Compound, System, Theory, Remark, Result
surface obtained by adding 1.2 N atoms per nm² to bare Mo(110), "recoil ejection of MoN from the surface, recoil of 9.319 eV along the outward normal given to the entire MoN group with the ligands it shares with neighbours, 10 Mo–Mo and 3 N–Mo surface bonds, Mo 1.10 Å beneath the top atom, cell area 0.84 nm², 0 K, one trajectory", r2SCAN molecular dynamics, -, rise in potential energy 14.29 fs into the simulation 1.80 eV; rise in potential energy 28.73 fs into the simulation 2.13 eV; rise in potential energy 46.93 fs into the simulation 3.70 eV; rise in potential energy 63.65 fs into the simulation 4.18 eV; rise in potential energy 83.3 fs into the simulation 6.02 eV; rise in potential energy 114.18 fs into the simulation 6.87 eV
surface obtained by adding 7.9 Cl atoms per nm² to bare Cu(100), "recoil ejection of CuCl from the surface, 6.533 eV outward recoil normal to the surface applied to all of CuCl including shared ligands, one trajectory, 8 Cu-Cu, 1 Cu-Cl, 3 Cl-Cu bonds to the surface, Cu 1.66 Å below the highest atom, A = 1.01 nm², T = 0 K", r2SCAN molecular dynamics, -, rise in potential energy 15.45 fs into the simulation 0.72 eV; rise in potential energy 31.66 fs into the simulation 1.46 eV; rise in potential energy 48.14 fs into the simulation 1.66 eV; rise in potential energy 68.43 fs into the simulation 2.58 eV; rise in potential energy 85.9 fs into the simulation 2.74 eV; rise in potential energy 107.22 fs into the simulation 3.25 eV
"hydroxylated monoclinic HfO2(001), with 7.6 bridging OH per nm², then modified (added HF: 0.9 per nm²)", "recoil ejection of F from the surface, kick along the outward normal to the F atom, which has 1 F-Hf bond to the surface and lies 0.08 Å below the highest atom, 1.06 nm² cell at 0 K, one trajectory after a recoil of 8.409 eV", r2SCAN molecular dynamics, the fragment may still share charge with the slab where its flight was stopped, rise in potential energy 50.67 fs into the simulation 5.09 eV
F-modified Si(100) (13.5 F nm⁻² added to the bare p(2×2) buckled-dimer reconstruction), "one impact of a neutral 15 eV Ar atom, incident along the normal, aimed at a point 0.1 Å from the highest atom, which is F, on a line that passes 0.10 Å from F 1.0 Å above the top and 1.01 Å from Si 0.2 Å below the top, slab at 0 K, depths below the host's highest atom, negative above it", r2SCAN molecular dynamics, "the total energy wasn't well conserved; one trajectory, not a mean", rise in potential energy 372 fs into the simulation 6.53 eV; rise in potential energy 498 fs into the simulation 5.98 eV
α-cristobalite SiO2(101) with 4.9 Cl per nm², "recoil ejection of Si from the surface, kick along the outward normal to the Si atom, which has 4 Si-O bonds to the surface and lies 3.37 Å below the highest atom, 1.63 nm² cell at 0 K, one trajectory after a recoil of 28.59 eV", r2SCAN molecular dynamics, -, rise in potential energy 3.95 fs into the simulation 4.42 eV; rise in potential energy 8.39 fs into the simulation 7.47 eV; rise in potential energy 13.17 fs into the simulation 9.83 eV; rise in potential energy 17.52 fs into the simulation 12.49 eV; rise in potential energy 23.6 fs into the simulation 15.84 eV; rise in potential energy 31.13 fs into the simulation 18.12 eV
surface obtained by adding 13.3 Cl atoms per nm² to bare Al(110), "recoil ejection of AlCl from the surface, kick along the outward normal to the group fragment of 1 Al and 1 Cl as a whole with ligands that it shared with its neighbours, which has 6 Al-Al and 1 Cl-Al bonds to the surface and whose Al lies 5.69 Å below the highest atom, 0.90 nm² cell at 0 K, one trajectory after a recoil of 6.039 eV", r2SCAN molecular dynamics, "may be off, as the trajectory didn't conserve energy well", rise in potential energy 643.1 fs into the simulation 3.90 eV; rise in potential energy 767.77 fs into the simulation 4.15 eV; rise in potential energy 892.43 fs into the simulation 3.64 eV; rise in potential energy 1013.2 fs into the simulation 4.28 eV; rise in potential energy 1017.1 fs into the simulation 4.21 eV; rise in potential energy 1032.68 fs into the simulation 3.80 eV